DFT results

- Sc3Ru2In3 (space group P31m): optPBE-vdW density of states within about 0.4 eV of the Fermi level 0.718 states/eV per atom